| Crystal | Symmetry | Case | Functional | Remark | Result |
|---|---|---|---|---|---|
| an extra Ru atom in hydrogenated amorphous silicon nitride (SiN:H) with 20% H | - | charge 0, mean over cells | r²SCAN | the glass is a bond-switching model | Bader charge of Ru at the transition state of migration 0.20 e; total magnetic moment at the transition state of migration 0.0 μB; deformation energy of the glass at the diffusion transition state 5.30 eV |
| bare Cu(100) | - | one impact of a neutral 25 eV Ar atom, incident along the normal, aimed at a point 0.1 Å from the highest Cu atom, on a line that passes 0.10 Å from Cu at the top and 1.69 Å from Cu 1.8 Å below the top, slab at 0 K, depths below the host's highest atom, negative above it | r2SCAN molecular dynamics | one trajectory, not a mean | projectile KE after 1.2 fs 25.03 eV; projectile KE after 7.1 fs 25.01 eV; projectile KE after 13 fs 24.86 eV; projectile KE after 19 fs 23.73 eV; projectile KE after 25.5 fs 11.01 eV; projectile KE after 27 fs 5.29 eV |
| hexagonal wurtzite Al<sub>0.75</sub>Y<sub>0.25</sub>N(0001) slab between the Hf-terminated (111) surfaces of two HfN electrodes shorted together | - | single-domain film of 8 cation layers, zigzag-chain ordering of the minority cation, abrupt interfaces, rocksalt HfN coherently strained to the film | RPBE on r2SCAN+rVV10 geometries | not checked against measurements | E<sub>⊥</sub> in the film (normal to the film plane, negative if opposing P) 2.7 MV/cm |
| Rh in place of one N atom 4.3 Å below the TiN(100) surface | - | - | RPBE on rescaled rev-vdW-DF2 geometries | the same calculation in rev-vdW-DF2 missed its lab check on pure metals | replacement energy of N by Rh, with solid Rh as the Rh source and gaseous NH<sub>3</sub> minus 3/2 H<sub>2</sub> as the N reservoir 5.41 eV |
| densified a-SiO<sub>2</sub> | - | reaction Si-O + H2 → Si-H + H-O of one molecule with one Si-O bond, breaking one 1.65 Å bond, chosen for its low saddle-point energy, between an attacked Si with 4 O ligands and a leaving O linking 2 Si at an angle of 123° | PBE0-D3(BJ) on r2SCAN+rVV10 geometries | barely checked against measurements; the glass is a bond-switching model; probably about 0.2 eV too low, to judge by coupled cluster on molecules | TS energy (relative to the isolated molecule and bare glass) 1.65 eV; barrier height from the molecule's lowest-energy configuration adjacent to the bond 1.61 eV |
| dissociation of adsorbed Ti(CH<sub>3</sub>)Cl<sub>3</sub> into adsorbed TiCl<sub>3</sub> and CH<sub>3</sub> on the Si-terminated (111) surface of C54 TiSi<sub>2</sub> carrying 17.6 H atoms per nm² | - | cell cross-section 1.36 nm^2 | harmonic transition-state theory on RPBE//rev-vdW-DF2 | the layer has a lower arrangement that the search missed; the barrier may be far too high, as the path may not begin at the reactant's lowest pose; the surface itself rearranges; the layer rearranges into a higher form than its reference, and a lower one may exist; the search may have missed a lower arrangement of the layer; may include a further rebuilding of the surface; only an estimate, as no saddle converged; may be too fast, as any rise to the separated fragments isn't counted | log10(s<sub>r</sub>) at 300 °C, with s<sub>r</sub> the reactive sticking coefficient without blocking by the layer -23.2 |
| a-In-Ga-O (cation ratio In:Ga = 1:1) | - | O atom (bonded to 3 Ga at 1.87 to 2.01 Å), defect-free quenched configuration #7 | LAK on r2SCAN geometries | such values missed their lab check; a learned potential made the glass | ¹⁷O QCC (C_Q) 4.85 MHz |
| clean Mo(110) | - | surface Mo atom (bonded to 10 Mo, and to 2 C of the adsorbate; level with the adsorbate-free surface's top heavy atom; one of 2 alike) beside intact adsorbed MgCp2, θ = 0.89 nm⁻² | RPBE ΔSCF on r2SCAN+rVV10 geometries | its lab check passed, but had no case like this; partly dissociated, with a bond stretched by over 18% | Mo 3d5/2 BE (vs. E<sub>F</sub>, one-point calibration to experiment) 227.63 eV; XPS chemical shift of Mo 3d5/2 from the substrate component -0.27 eV |
| H interstitial near the a-Al<sub>2</sub>O<sub>3</sub>/β-Ga<sub>2</sub>O<sub>3</sub>(-201) interface | - | d = 4.7 Å from interface 1 into a-Al<sub>2</sub>O<sub>3</sub>, bonding: 1 O (q = +1), 2 Al (q = -1) | HSE06 | one site in one model; a metastable level; this method missed its lab check | (0/-1) charge-state transition level above the valence-band edge of β-Ga<sub>2</sub>O<sub>3</sub> 3.40 eV; transition level below conduction band of β-Ga2O3 (0/-1) 0.79 eV; trap energy E<sub>T</sub> − E<sub>V</sub> for the 0/-1 transition, with respect to the a-Al<sub>2</sub>O<sub>3</sub> valence band 2.72 eV; thermodynamic transition level (0/-1), energy below the conduction band minimum of amorphous Al<sub>2</sub>O<sub>3</sub> 2.71 eV |
| wurtzite GaN | P6<sub>3</sub>mc | As-Mn pair (As<sub>N</sub>–Mn<sub>Ga</sub>), charge +1, spin 3/2, about Cs symmetry, nucleus: Ga with 4 N at 1.93 to 1.95 Å, 3.29 Å from the atom with the most spin, mean of 2 alike | HSE06 | the isotropic part lacks core polarization | A<sub>iso</sub>(⁶⁹Ga) 21.2 MHz; anisotropic part (A∥ − a<sub>iso</sub>)/2 of the ⁶⁹Ga hyperfine interaction 1.58 MHz |
| V_O near the SiO<sub>2</sub>/Al<sub>0.25</sub>Ga<sub>0.75</sub>N interface on the polar faces of Al<sub>0.25</sub>Ga<sub>0.75</sub>N | - | 4.4 Å on the a-SiO<sub>2</sub> side of interface 1, Al<sub>0.25</sub>Ga<sub>0.75</sub>N(0001) metal face, site bonded to 2 Si atoms | HSE06 | one site in one model; shallow levels aren't counted; includes a wider rearrangement of the stack | equilibrium trap charge state with the Fermi level at E<sub>v</sub> of Al<sub>0.25</sub>Ga<sub>0.75</sub>N 2 e; q(E<sub>F</sub> = E<sub>CBM</sub>), Al<sub>0.25</sub>Ga<sub>0.75</sub>N 0.00 e |
| perovskite SrTiO<sub>3</sub>/SrSnO<sub>3</sub> (110) superlattice | - | space group P21, fully relaxed cell, 1/1 cation-plane repeat | r2SCAN+rVV10 | not checked against measurements | max. O displacement from ideal site 0.33 angstrom |
| isolated C atom on suspended pristine monolayer h-BN | - | at a site where it displaces an atom of the sheet | r2SCAN+rVV10 | bonds of the sheet break open | distance from the centre plane of the sheet 0.46 angstrom; lateral distance d<sub>lat</sub> to the centre of the defect 1.57 angstrom; nearest-neighbour C(guest)–N(sheet) separation 1.35 angstrom; nearest-neighbour C(guest)–B(sheet) separation 1.55 angstrom |
| zincite (ZnO) | - | Ag-Li pair (Ag<sub>Zn</sub>–Li<sub>i</sub>), charge 0, atom: O with 3 Zn at 1.92 to 1.94 Å and 1 Ag at 2.16 Å, 2.2 Å from the defect | PBEsol ΔSCF on r2SCAN geometries | such values missed their lab check | binding-energy shift of the O 1s photoemission peak from its position in the defect-free material -0.49 eV |
| dimerized (100) surface of Si<sub>0.5</sub>Ge<sub>0.5</sub> with (2×1) periodicity and one chlorine atom adsorbed on each dimer atom | - | Cl atom (in Cl2MoO2; bonded to Mo; one of 2 alike) of reacted MoO2Cl2 (turned into Cl3MoO2 (with Cl from the slab, on Si)), θ = 0.82 nm⁻² | HSE06 ΔSCF on r2SCAN+rVV10 geometries | not checked against measurements; one random arrangement of the alloy; other products may be lower; less sure, as electrons probably drifted into a level that the hole pulls down | Cl 2p3/2 binding energy shift relative to Cl bonded to Mo in gas-phase MoO<sub>2</sub>Cl<sub>2</sub> -2.64 eV |
| bond-breaking step that turns adsorbed RuO<sub>2</sub> into adsorbed RuO plus oxygen adatom on Al/Ru-terminated RuAl(110) | - | - | rev-vdW-DF2 | this method puts whole depositions too far uphill | reaction energy with each species adsorbed separately -0.22 eV |
| SiC | P63mc | Sc on Si's site at the Si core of the basal 30° Shockley partial, 4H polytype, Burgers vector 1/3⟨1-100⟩, line along ⟨11-20⟩, glide plane (0001), core structure: glide set, with its core atoms paired along the line, one defect per 12.3 Å of line | r²SCAN | not checked against measurements | charge transition level ε(+1/-1) at the dislocation core, relative to the bulk VBM 1.00 eV; bulk defect level (0/-1) above E<sub>v</sub> 0.23 eV |
| antipolar orthorhombic Pbca Hf<sub>0.5</sub>Zr<sub>0.5</sub>O<sub>2</sub> with a calcium cation fraction of 6.25% and a compensating oxygen-vacancy concentration of 3.12% of O sites | - | epitaxially strained to the (111) plane of the polar phase at -2% biaxial strain, in its own lowest-energy orientation, single Hf<sub>15</sub>Zr<sub>15</sub>Ca<sub>2</sub>O<sub>62</sub> SQS | HSE06 on r2SCAN+rVV10 geometries | not checked against measurements | calculated band-gap energy (counting any defect levels) 5.49 eV |
| aqueous conversion of [Mg(NO3)(OH)(H2O)4] (octahedral, singlet, ligand bound by 1 O) to [Mg(NO3)(OH)(H2O)3] (trigonal bipyramidal, singlet, ligand bound by 1 O) | - | balanced by liquid water; ligand, in any protonation state: nitrate | PBE0-D3(BJ)/SMD//B3LYP-D4 with no outer waters | not checked against measurements | standard Gibbs energy change (ΔG°, 25 °C) 6.6 kJ mol⁻¹ |
| a-In-Ga-O (cation ratio In:Ga = 2:1) | - | In atom (with a share of the trapped electrons; neighbours O at 2.08, 2.11, 2.50 and 2.56 Å; nearest metal In at 2.97 Å; 1.64 Å from the defect) at an O vacancy (charge 0; the missing O was bonded to 4 In; nearest metals In at 1.6 Å, In at 2.2 Å, In at 2.2 Å, In at 2.6 Å and In at 3.6 Å) | r²SCAN | not checked against measurements; a learned potential made the glass; with the core hole its sign may differ | initial-state In 1s core-level shift (CLS) from the mean In binding energy in the defect-free film 0.50 eV; initial-state In 1s core-level binding energy shift relative to the same atom in the defect-free structure 0.46 eV |
| fourth intermediate in the aqueous cleavage of the Si-N bond of Si(NH2)3-N(CH3)SiH3 (a cluster model of SiCN) by water | - | 3 further explicit waters, in pure water, associative path; at this point: adduct | B3LYP-D4/C-PCM | - | length of the Si–N bond to the leaving group 1.994 angstrom |
| bilayer of SnSSe (S-Sn-Se from the bottom) on GaSe with its upper layer shifted 7/12 of the cell's long diagonal from AbbA AcB stacking | - | stacking written bottom first, anion sites capitalized, strained to a common cell, AbbA BaC stacking sits at 1/3 | r2SCAN+rVV10 | not checked against measurements | stacking energy relative to AbbA BaC 7.79 meV per unit cell; vdW gap d<sub>vdW</sub> (atomic plane to atomic plane) 3.204 angstrom; potential step (top vacuum minus bottom vacuum) 223.2 mV |
| a 5-atom Zn cluster on bare MgO(100) | - | unreacted with the surface | PBEsol | the same calculation in r2SCAN+rVV10 missed its lab check; a larger cell may hold a lower, longer shape | E(heaped or upright) − E(flat-lying) -0.25 eV |
| Al2O3 on Al0.25Ga0.75N(0001) | - | Al atom (bonded to 3 O at 1.79 to 2.00 Å and 1 N at 1.89 Å; 2.2 Å from the defect's centre; 1.1 Å into the amorphous Al2O3 from the interface at the N face (000-1) of Al0.25Ga0.75N) at an O vacancy (charge +2; 1.7 Å into the amorphous Al2O3 from the interface at the N face (000-1) of Al0.25Ga0.75N) in a stack | PBEsol ΔSCF on HSE06 geometries | atoms' shifts narrowly missed their lab check; one small model of the interface; the glass has partly ordered; includes a wider rearrangement of the stack; the frozen core made Al's shifts 12% off in test molecules; includes this model's interface dipole | ΔE<sub>B</sub>(Al 2p) with respect to the mean E<sub>B</sub> inside the Al<sub>0.25</sub>Ga<sub>0.75</sub>N without the defect 2.69 eV; initial-state part of ΔE<sub>B</sub>(Al 2p) w.r.t. the mean E<sub>B</sub> of interior sites in Al<sub>0.25</sub>Ga<sub>0.75</sub>N with the defect absent 2.37 eV; final-state contribution to the Al 2p binding-energy shift relative to the mean line inside defect-free Al<sub>0.25</sub>Ga<sub>0.75</sub>N 0.32 eV |